CF(ads) on clean Co(0001), coverage 1.19 per nm², intact by vdW-DF2 => shortest C-Co bond length between adsorbate and surface 1.90 angstrom